Simulation summary

Task: estimate the HSE06 on r2SCAN geometries result for a Zn atom (bonded to 5 O; to 4 O without the defect; 3.60 Å from the defect) at an O vacancy (charge +2; the missing O was bonded to 1 In, 1 Ga and 2 Zn; nearest metals Zn at 2.1 Å, Zn at 2.2 Å, Ga at 2.2 Å, In at 2.3 Å and Ga at 2.9 Å) in amorphous InGaZnO4 (cooled at 3 K/ps) (remark: such values missed their lab check; a learned potential made the glass).
Answer: ⁶⁷Zn quadrupolar coupling constant C_Q -23.7 MHz